First-principles data

crystal, symmetry, method, photon energy at which the direct absorption coefficient reaches 1 μm⁻¹ [eV], calculated blueshift of the absorption onset from the bandgap [eV], photon energy at which the direct absorption coefficient reaches 10 μm⁻¹ [eV], α at 589 nm (direct transitions only) [per μm], ideal solar conversion efficiency of a 0.5 micron thick PV cell without phonon-assisted absorption [%]
tetragonal RbCaBrCl2, P4mm, r2SCAN+rVV10 shifted to the HSE06 gap, 6.24, 0.29, 6.80, 0.00, 0.0
rhombohedral FrKI2, R-3m, r2SCAN+rVV10 shifted to the HSE06 gap, 4.68, 0.03, 5.47, 0.00, 0.0
monoclinic Na2O2·8H2O, C2/c, r2SCAN+rVV10 shifted to the HSE06 gap, 5.75, 0.14, 7.93, 0.00, 0.0
triclinic C9H10N4S2, P-1, r2SCAN+rVV10 shifted to the HSE06 gap, 4.28, 0.07, 4.48, 0.00, 0.0